When the double perovskite Bi$_{2}$NiMnO$_{6}$ (10-1) surface (P2$_{1}$/c) is calculated with r²SCAN+rVV10, the surface energy is 1.19 J/m2.